First-principles data

SrCd2AgZn (Fmm2) was studied in DFT (PBEsol), where its lattice constant a equals 6.247 Å, its lattice constant b equals 6.246 Å, its lattice constant c equals 11.88 Å, its density equals 6.958 g/cm³, its mean distance to the nearest neighbour equals 2.791 Å and its mean distance from Sr to its 16 nearest neighbours equals 3.538 Å.

Within DFT (r2SCAN), Ga2S2Se (Imm2) is found to have a lattice constant a of 3.701 Å, a lattice constant b of 11.45 Å, a lattice constant c of 5.400 Å, a density of 4.102 g/cm³ and a mean distance to the nearest neighbour of 2.327 Å.

Experimentally, LaFeO3 (orthorhombic perovskite, Pbnm setting, Pnma) has a density of 6.656 g/cm³ (X-ray density). rhombohedral LaFeO3 (R-3c) was studied in DFT (r2SCAN), where its lattice constant a equals 5.611 Å, its lattice constant c equals 13.44 Å, its density equals 6.600 g/cm³ and its mean distance to the nearest neighbour equals 2.088 Å.

Within DFT (r2SCAN), Si4As7N (R3) is found to have a lattice constant a of 8.296 Å, a lattice constant c of 10.25 Å, a density of 5.308 g/cm³ and a mean distance to the nearest neighbour of 2.240 Å.

Within DFT (r2SCAN), ordered Sn0.3Si0.7 (I-4m2) is found to have a lattice constant a of 4.061 Å, a lattice constant c of 29.13 Å, a density of 3.822 g/cm³, a mean distance to the nearest neighbour of 2.470 Å, a shortest distance from Si to its first shell of neighbours of 2.404 Å and a longest distance from Si to its first shell of neighbours of 2.561 Å.

Within DFT (r2SCAN), GaAl4P5 (I-4m2) is found to have a lattice constant a of 3.873 Å, a lattice constant c of 27.34 Å, a density of 2.693 g/cm³ and a mean distance to the nearest neighbour of 2.370 Å.

Within r²SCAN+D3(BJ), HfSeTe (P3m1) is found to have a lattice constant a of 3.863 Å, a lattice constant c of 6.510 Å, a density of 7.601 g/cm³, a mean distance to the nearest neighbour of 2.739 Å, a shortest distance from Hf to its first shell of neighbours of 2.667 Å and a longest distance from Hf to its first shell of neighbours of 2.883 Å.

MnFeSe2 (P-4m2) was studied in rVV10, where its lattice constant a equals 3.583 Å, its lattice constant c equals 5.878 Å, its density equals 5.914 g/cm³ and its mean distance to the nearest neighbour equals 2.413 Å.